Simulation summary

compound	symmetry	case	functional	minimum anti-site pair energy [eV]
Al₄Mn₄Sc₃	#71	elements: metals	DFT (r2SCAN)	0.30
Rh₂HfGd	#225	elements: metals	DFT (r2SCAN)	-0.83
Al₂CaSi₂	#164	-	DFT (r2SCAN)	1.84
Ni₇Fe	#225	-	DFT (r2SCAN)	-0.10
Li4Ni3Ti3Sb2O16	Cm	-	r²SCAN+U	-0.86
Fe₇Sc₃B₂	#166	-	DFT (r2SCAN)	2.25
ZrCo₂Si	#225	-	DFT (r2SCAN)	3.01
PtSiSb	Pbca	-	r²SCAN+rVV10	0.82
MoGe	#198	-	DFT (r2SCAN)	2.10
A15 W₃Si	-	-	DFT (r2SCAN)	2.05
Fe₆SiB₂	#71	-	DFT (r2SCAN)	0.27
InCdCuSe₃	#122	elements: metals	r²SCAN+rVV10	0.19